Computed values

formula; case; theory; remark; r(Cl-Mo) [angstrom]; vertical distance above the highest heavy atom of the adsorbate-free surface [angstrom]
TaN(100) (cubic, clean, distorted); Cl atom (bonded to Mo) of intact adsorbed MoCl5, surface coverage 0.65 nm⁻²; r²SCAN+rVV10; "the thin slab distorts; the surface is metastable, as it has a lower form; may be in another magnetic state"; 2.39; 4.0